First-principles data

Formula; System; Theory; Remark; ¹⁷O quadrupolar coupling constant C_Q [MHz]; Asymmetry parameter of the nuclear quadrupole interaction
amorphous InGaZnO₄ with a low mass density of 4.75 g cm⁻³; "O atom (bonded to 2 In and 1 Ga; 2.77 Å from the defect) at interstitial H (charge -1; as a hydroxyl; nearest metals Zn at 2.4 Å, In at 2.6 Å, In at 2.6 Å, In at 2.9 Å and Zn at 3.2 Å)"; r²SCAN; "such values missed their lab check; a learned potential made the glass; it may ionize in a larger cell; metals trap two of the electrons, and in HSE06 such forms are almost never as stable as charge +1"; 5.38; 0.04